{"formula": "β-gallium oxide", "sg": "C2/m", "case": "Li-for-Ga substitution, at the Ga site with 4 O neighbors (average distance 1.84 Å), spin moment 3 μB in the +1 charge state and 2 μB in the 0 charge state, with the 0 charge state in a metastable structure", "xc": "DD-r²SCAN", "remark": "the spin is unsure; such values missed their lab check", "vertical PL energy, conduction band electron captured by the defect at q = +1 [eV]": 2.29, "vertical optical ionization energy, electron to the conduction band, initial charge state 0 [eV]": 4.97}